First-principles data

Crystal & System & Functional & Remark & Reactive adsorption energy from the gas (negative if exothermic) [eV] \\
\hline
O₃ adsorption complex on clean Ir(111) & coverage 0.98 per nm², reacted: split into O2 (on Ir) and O (on Ir), 1 O-O bond opened & r²SCAN+rVV10 & this method missed its lab check; other products may be lower & -5.08 \\